{"formula": "TaNb2C3", "sg": "Immm", "xc": "DFT (PBEsol)", "electronic DOS in a window of about ±0.2 eV centered on the Fermi energy [states/eV per atom]": 0.336}
{"formula": "HfZrTi₂O₈", "sg": "C222", "xc": "DFT (PBE)", "enthalpy of formation [eV atom⁻¹]": -3.27}
{"formula": "InAlO3", "sg": "R32", "case": "+1.5% uniaxial strain along [1-100]", "xc": "DFT (PBEsol)", "theoretical Eg [eV]": 2.38}
{"formula": "BaSc₂ZrO₆", "sg": "P4/mmm", "xc": "DFT (r2SCAN)", "CBM effective mass [m_e]": 0.84}
{"formula": "gamma′-Co₄N", "xc": "DFT (PBE)", "mean atomic volume [Å^3/atom]": 10.3}
{"formula": "ordered Ge₀.₂₅Si₀.₇₅O₂", "sg": "C2", "case": "ε_biax = -1% in the (001) plane", "xc": "DFT (r2SCAN)", "mean atomic volume [Å^3/atom]": 14.1}
{"formula": "Ba₂ZrTiO₆", "sg": "I4mm", "case": "in the unit cell of Pb₂ZrTiO₆", "xc": "DFT (PBEsol)", "theoretical smallest direct gap [eV]": 2.408}
{"formula": "AuAg3", "sg": "R-3m", "xc": "WC", "theoretical Eg [eV]": 0.00}
{"formula": "LiSbO₃", "sg": "R3̄", "case": "ε_biax = -3% in the (112̄0) plane", "xc": "PET-OMAD-S+D3(BJ) (machine-learned potential)", "strain-induced change in total energy [meV per atom]": 10.39, "half-trace of the in-plane stress tensor (compression negative) [GPa]": -5.354}
{"formula": "YW₂CoO₈", "sg": "P2", "xc": "PBE+U", "net magnetization [μ_B/atom]": 0.17}
{"formula": "ScInN2", "sg": "Amm2", "xc": "DFT (PBEsol)", "CBM effective mass [m_e]": 0.34}
{"formula": "Ca2Sc2CAs2", "sg": "P-6m2", "case": "+1.2% uniaxial strain along [0001]", "xc": "DFT (PBE)", "strain-induced change in total energy [meV per atom]": 1.059, "uniaxial stress (tension positive) [GPa]": 0.949}
{"formula": "Zr₂Nb₃C₂N₃", "sg": "Cm", "case": "uniaxial strain ∥ [100]: +4.5%", "xc": "DFT (PBE)", "remark": "doubtful: it includes the strain energy of another functional's geometry", "strain-induced change in total energy [meV per atom]": 9.901}
{"formula": "Hf2S2SeTe", "sg": "P3m1", "xc": "PBE+D3(BJ)", "electronic DOS in a window of about ±0.2 eV centered on the Fermi energy [states/eV per atom]": 0.344}
{"formula": "InGa₄Al₃N₈", "sg": "Cm", "case": "uniaxial strain ∥ [001]: +1%", "xc": "DFT (PBE)", "harmonic mean of the directional hole effective masses [m_e]": 0.649, "strain-induced change in total energy [meV per atom]": 0.933, "uniaxial stress (tension positive) [GPa]": 2.635}
{"formula": "SnGeSeTe", "case": "two-dimensional (2D) nanosheet, uniaxially strained by +2% along a shortest lattice vector", "xc": "HSE06@PBE", "remark": "doubtful", "ionization potential [eV]": 4.98}